Simulation summary

## borosilicate glass (4 B : 15 Si) with a single Cu interstitial, charge state 0, averaged over the lowest-energy site in each cell
PBEsol on r2SCAN geometries results
remark: not checked against measurements; the glass is a bond-switching model
solution energy referenced to bulk Cu: 3.69 eV
insertion energy relative to an isolated Cu atom: -0.38 eV

## HF/HCl-induced Si–O scission in Si(OH)3-OSi(OH)3 (a cluster mimicking SiO2) in aqueous medium, associative reaction path, 1 M etchant as a preformed complex, 3 added explicit waters
r2SCAN-D4/SMD//B3LYP-D4 results
remark: this method missed its lab check
largest free energy barrier at 25 °C measured from the reactants or any preceding minimum: 42.8 kJ mol⁻¹
log10 of the Eyring rate constant per bond (s⁻¹) at 25 °C and 1 M preassociated etchant: 5.3

## 4H-silicon carbide, gallium–vacancy complex (Ga_Si–V_C), Si at the h site, C at the k site, total moment 1 μB for q = 0 and 0 μB for q = -1, metastable geometry for q = 0
HISS results
remark: this method missed its lab check
transition level ε(0/1−) measured from the VBM: 2.85 eV
transition level ε(0/1−) measured down from the CBM: 0.83 eV

## Σ3 (111)[1-10] symmetric tilt grain boundary in diamond-cubic C
DFT-r2SCAN results
maximum interstitial hole radius (hole center to nearest nucleus): 1.65 Å

## (Bi + F)-doped rutile TiO2 (8-f.u. cell, 1 Ti replaced with Bi, 1 O replaced with F), minimum-energy arrangement among those tried, cell and ions relaxed to zero stress, Cm, a ≤ b along the undistorted rutile axes, single-domain state, fixed cell, 0 K
r2SCAN+rVV10 with PBEsol's Born charges and ε∞ results
remark: this method missed its lab check; undoped rutile TiO2 comes out much too soft
average static permittivity ⟨εs⟩: 52.7
static εr (E ∥ a): 45.5
zero-frequency dielectric constant for E ∥ b: 45.5
static relative permittivity along the c axis: 67.0

## amorphous In2O3, O atom (bonded to 3 In at 2.03 to 2.18 Å), defect-free, quenched sample 2
DFT-r2SCAN results
remark: such values missed their lab check; a learned potential made the glass
electric quadrupole coupling constant C_Q of the O-17 nucleus: 6.03 MHz
EFG asymmetry parameter η: 0.46

## α-cristobalite SiO2(101) with 4.9 NH2 per nm², reaction N-H* + SiH3(NiPr2) → N-SiH3* + HNiPr2 (first ligand exchange), 1.63 nm² cell
transition-state theory on rev-vdW-DF2//r2SCAN+rVV10 results
remark: r2SCAN+rVV10 missed its lab check on barriers; the surface is metastable, as it has a lower form
log10 k for the surface reaction of the adsorbed reactant (k in s⁻¹, 100 °C): -3.6
log10 k for the surface reaction of the adsorbed reactant (k in s⁻¹, 200 °C): -0.4
log10 k for the surface reaction of the adsorbed reactant (k in s⁻¹, 300 °C): 1.7
log10 k for the surface reaction of the adsorbed reactant (k in s⁻¹, 400 °C): 3.2

## ZnInGaO4 (indium gallium zinc oxide) (space group R3m), substitutional cobalt on the zinc site (Co_Zn)
DD-RSH-CAM results
remark: this method missed its lab check on levels
zero-phonon transition energy for hole capture by the q = 0 defect: 2.60 eV
lattice relaxation energy for hole capture by the 0 charge state: 1.21 eV
⟨ħω⟩ (h⁺ capture, initial q = 0): 67 meV
lower-bound estimate of the Huang–Rhys parameter S for hole trapping in charge state 0: 18.0
classical barrier ΔEb for non-radiative hole capture in the 0 charge state: 0.40 eV
vertical emission energy for radiative hole capture by the 0 state: 1.39 eV

## Ge(100)-(2×1):H with one H per dimer atom, etch step (*Ge)2(*GeH)GeF + HF(g) → (*Ge)(*GeH)GeF2 + *GeH (HF breaking the Ge-Ge back bond), cell area 1.28 nm²
HSE06-D3(BJ)//r2SCAN+rVV10 with a ωB97M-V cluster correction results
remark: r2SCAN+rVV10 missed its lab check on barriers
forward barrier from the adsorbed state: 1.93 eV
E(TS) − E(separated reactants): 1.42 eV
reverse barrier: 1.35 eV

## HfZrO4 (space group Pc), vacancy of Hf next to a vacancy of O, polar orthorhombic phase, Hf and Zr in alternate (001) planes, charge -2, on the O site with 2 Hf at 2.04 to 2.13 Å and 1 Zr at 2.17 Å, atom: Zr with 6 O at 2.00 to 2.19 Å, 2.3 Å from the defect
r2SCAN ΔSCF results
remark: such values missed their lab check, which had only other elements
ΔEB(Zr 3d) relative to the perfect crystal: -0.14 eV
initial-state Zr 3d binding-energy shift with respect to the pristine crystal: -0.12 eV
ΔEB(Zr 3d) due to final-state effects (vs. the pristine host): -0.02 eV

## oxygen vacancy near the a-HfO2/a-Al2O3 interface, 0.5 Å from interface 2 in a-Al2O3, coordinated by 2 Al and 1 Hf
DFT-r2SCAN results
remark: one site in one model; the same calculation in HSE06 missed its lab check
effective correlation energy U for defect charge q = 0: 2.03 eV
effective correlation energy U for defect charge q = -1: -0.10 eV

## the gas-phase dissociative electron attachment e⁻ + SiCl2(SH) → SiCl(SH)⁻ + Cl
ωB97M-V//ωB97X-D3(BJ) results
remark: not checked against measurements
thermochemical threshold at 0 K: 1.85 eV

## face-centered cubic rhodium, silver-vacancy complex (Ag_Rh–V_Rh), most stable configuration on the diffusion path
DFT-r2SCAN results
remark: the same calculation in PBEsol missed its lab check
Ω_rel: -1.7 Å^3

## WSi2 (tungsten disilicide) (space group I4/mmm), freestanding NW (wire axis ∥ [110], D = 1.65 nm), 72 atoms per unit cell, composition W24Si48
DFT-r2SCAN results
remark: this method missed its lab check on elements' work functions; magnetic here, unlike the bulk, perhaps spuriously
work function Φ: 4.48 eV

## AlH2(acac) on Al/Rh-terminated RhAl(110), acac: acetylacetonate
rev-vdW-DF2 results
minimum bond length from adsorbed-species aluminum to surface rhodium: 2.44 Å
minimum Al-Al bond length between adsorbate and surface: 2.97 Å
minimum bond length from adsorbed-species hydrogen to surface rhodium: 1.65 Å
longest C-C bond length in the adsorbate: 1.49 Å
intramolecular Al–O bond length of the adsorbed species: 1.83 Å
intramolecular C–O bond length of the adsorbed species: 1.30 Å

## pristine W(110), reaction HfCl4 → HfCl3* + Cl* at a full inhibitor layer of isopropanol (bound by iPrOH → C3H7O* + ½ H2; 4.0 per nm²), less one molecule per cell,, surface cell area 1.48 nm²
r2SCAN+rVV10 results
remark: an unconfirmed saddle
Bader charge on the reacting W atom in the transition state: 0.11 e
Bader charge on the reacting Hf atom in the transition state: 2.02 e
Bader charge on the reacting Cl atom in the transition state: -0.68 e

## abstraction reaction WCl5 + H → WCl4 + HCl in the gas phase
CCSD(T)//ωB97X-D3(BJ) results
remark: the same calculation in ωB97M-V missed its lab check on transition metals' reaction enthalpies; strong spin-orbit coupling is left out
enthalpy change of the reaction at 298 K: -172.0 kJ mol⁻¹

## H-occupied O vacancy in amorphous Ga-Zn oxide with Ga:Zn = 2:1, EF at the conduction band edge, referenced to half the total energies of O2 and H2
DD-PBE0 results
remark: a learned potential made the glass; not checked against measurements
std. dev. of formation energy over sites, q = +1: 0.48 eV

## gaseous Ru(C6H6)(C4H6), name: (benzene)(butadiene)ruthenium
ωB97X-D3(BJ) results
Ru partial atomic charge (Hirshfeld): 0.33 e
Hirshfeld charge on the benzene ligand: -0.02 e
Hirshfeld charge on the butadiene ligand: -0.31 e

## Br atom loss from gaseous TeOBr to form TeO
B2GP-PLYP-D3(BJ)//ωB97X-D3(BJ) results
remark: not checked against measurements
BDE at 0 K: 1.92 eV

## bare Ru(0001), reaction HfCl4 → HfCl3* + Cl* at a full inhibitor layer of HCOOH (bound by HCOOH → CHO2* + ½ H2; 7.6 per nm²), 1.57 nm² cell, gas at 10 Pa
transition-state theory on r2SCAN+rVV10 results
remark: not checked against measurements; from a constrained structure, not a true saddle; the inhibitors move aside, over an unknown barrier; the product can fall back, so it assumes a further step that takes 1 s; with estimated vibrations
log10 of the site-normalised net rate (s⁻¹) at 150 °C, parallel reactions not considered: -8.4
log10 of the site-normalised net rate (s⁻¹) at 250 °C, parallel reactions not considered: -9.2
log10 of the site-normalised net rate (s⁻¹) at 350 °C, parallel reactions not considered: -9.8

## Cu self-diffusion along the Σ3 (112)[1-10] symmetric tilt grain boundary in fcc Cu
RPBE results
remark: the same calculation in r2SCAN missed its lab check
Em(V_Cu) along [1-10]: 0.31 eV
Em(V_Cu) along [11-1]: 0.56 eV
copper self-interstitial migration barrier, [1-10] direction: 0.33 eV
copper self-interstitial migration barrier, [11-1] direction: 0.34 eV

## the reaction SiBr2Cl2* → SiBr2Cl* + Cl* on Si-terminated C49-TiSi2(021) (axes a < c < b)
harmonic transition-state theory on r2SCAN+rVV10//rev-vdW-DF2 results
remark: the same calculation in rev-vdW-DF2 missed its lab check on barriers
log10 k_fwd (s⁻¹) at 200 °C: 5.3
log10 k_fwd (s⁻¹) at 300 °C: 6.6
log10 k_fwd (s⁻¹) at 400 °C: 7.5
log10 of the reverse rate constant in s⁻¹ at 300 °C, per site at unit coverages: -5.1
log10 γ at 300 °C, γ = reaction probability per gas-surface collision: -7.1

## cyclo[CH2CH2CH2CH2CH]* → cyclo[CH2CH2CH2CHCH]* + H* on Mo(321)
rev-vdW-DF2 results
remark: not checked against measurements
ΔrE for separately adsorbed species: -0.41 eV